Calculated properties

Rb3Ga4Al5 (space group I-4m2) by r²SCAN -> formation energy per atom -0.09 eV/atom
Sr3GeS4 (space group R3m) by r²SCAN -> formation energy per atom -1.92 eV/atom
K2PtAs2 (space group Cmcm) by r2SCAN+rVV10 -> formation energy per atom -0.60 eV/atom
K3AgTe2 (space group Ibam) by r2SCAN+rVV10 -> formation energy per atom -0.88 eV/atom